DFT results

DFT-PBE predicts that In2GeSiO7 in Cm has an E_f of -1.88 eV per atom.

LAK predicts that PtCoPd in I4mm has a total magnetic moment per atom of 0.88 μB per atom.

DFT-PBE predicts that Mg3Sn2O5 in I4/mmm has an elastic stiffness coefficient c44 of -2.68 GPa.

DFT-PBEsol gives Cu3Au3Sn2 in P-6m2 (+1.6% biaxial strain in the (10-10) plane, other dimensions held) a DOS near EF (about ±0.2 eV) of 0.280 states/eV per atom, a strain energy of 6.401 meV atom⁻¹ and a direction-averaged in-plane stress σip (positive for tension) of 3.777 GPa.

MACE-MPA-0+D3(BJ) (machine-learned potential) gives HfZrTiSiO8 in P2 (-2% biaxial strain in the (100) plane) a mean atomic volume of 11.9 Å³ per atom.

DFT-PBEsol gives Cs2AgAuCl6 in Fm-3m a DOS near EF (about ±0.2 eV) of 0.229 states/eV per atom.

DFT-r2SCAN gives TiTaMoSi6 in P2 a theoretical density of 6.542 g/cm³, a mean nearest-neighbor separation of 2.533 angstrom, a lattice constant a of 4.705 angstrom, a b-axis lattice constant of 6.500 angstrom, a lattice parameter c of 4.716 angstrom and a lattice parameter β (conventional cell) of 119.8 degrees.

DFT-PBEsol predicts that Y3AlN4 in R-3m has a Voigt–Reuss–Hill shear modulus of 100.2 GPa, a Young's modulus (Voigt–Reuss–Hill average) of 253.9 GPa, an elastic stiffness coefficient c11 of 314.7 GPa, an elastic stiffness coefficient c12 of 131.4 GPa and an elastic stiffness coefficient c13 of 95.04 GPa.

WC gives CsMnF3 in Pm-3m (on the lattice of RbMnF3) a total magnetic moment per atom of 0.00 μB per atom.

HSE03 gives NiMn2SnO6 in R3 (+3% biaxial strain in the (0001) plane, other dimensions held) a total magnetic moment per atom of 0.60 μB per atom.

SevenNet-l3i5 (machine-learned potential) predicts that Si3CGe2 in Imm2 (+1.5% biaxial strain in the (001) plane) (remark: doubtful: it relaxed to a cell whose proportions differ from the given one's by over 8%) has a strain energy of 2.873 meV atom⁻¹ and a direction-averaged in-plane stress σip (positive for tension) of 1.736 GPa.

DFT-r2SCAN gives YAgSTe in Pmm2 a mean atomic volume of 25.9 Å³ per atom.

DFT-PBE predicts that In4Al2Sb2PN3 in Pm (remark: doubtful: it includes the strain energy of another functional's geometry) has an E_f of -0.15 eV per atom.

DFT-r2SCAN gives LuPtBi in P-43m (remark: doubtful) a DOS near EF (about ±0.4 eV) of 0.543 states/eV per atom.

DFT-PBEsol gives 15R-ZnS (-2.4% uniaxial strain along [11-20]) a lattice constant a of 3.792 angstrom, a lattice parameter c of 46.68 angstrom, a theoretical density of 4.248 g/cm³, a mean nearest-neighbor separation of 2.309 angstrom, a minimum first-shell distance around S of 2.309 angstrom and a longest center-to-vertex distance in the S coordination polyhedron of 2.321 angstrom. When unstrained ZnS (15R, R3m) is measured, a = 3.82, c = 46.8 Å (hexagonal axes). When unstrained ZnS (wurtzite, P63mc) is measured, the density is 4.09 g/cm³ (natural mineral).

DFT-PBEsol predicts that Li2BC2 in I4/mmm has a DOS near EF (about ±0.2 eV) of 0.264 states/eV per atom.

DFT-PBEsol gives BaSrSn2S6 in Imm2 (remark: without LO-TO splitting) a highest optical phonon frequency at Γ of 337 cm⁻¹.

SCAN predicts that a sheet of SnSe2 (remark: doubtful: the differences between the cells may be largely numerical noise or rounding) has a lowest Γ-point phonon frequency excluding acoustic modes (imaginary reported as negative) of 113.5 cm⁻¹.

DFT-PBEsol predicts that VO2 in P21/c (on the lattice of HfO2) has a total magnetic moment per atom of 0.33 μB per atom.

HSE06@PBE predicts that Mg3Zn5S7Se in P3m1 (+2% biaxial strain in the (11-20) plane) has a computed minimum direct energy gap of 2.555 eV.

DFT-r2SCAN gives La5Si5I3 in C2/m (-3% biaxial strain in the (001) plane) a DOS near EF (about ±0.4 eV) of 0.329 states/eV per atom.

GFN1-xTB (tight binding) gives lonsdaleite-type Sn (remark: without LO-TO splitting) a highest optical phonon frequency at Γ of 224 cm⁻¹. When Sn (β-Sn, I41/amd) is measured, the highest zone-centre phonon is 132.5 cm⁻¹ (Γ5 mode, neutron scattering).

DFT-PBEsol gives HfZrTi2O8 in C222 an E_f of -3.32 eV per atom.

PBE+U predicts that Ba6Mn5O15 in R3 has an E_f of -2.57 eV per atom.